Task: estimate the PBEsol result for orthorhombic MoIr3 in No. 63.
Answer: density 19.65 g/cm³, mean distance to the nearest neighbour 2.696 Å, lattice constant a 5.480 Å, lattice constant b 9.494 Å, lattice constant c 4.369 Å and mean distance from the Mo site to its 12 nearest neighbours 2.720 Å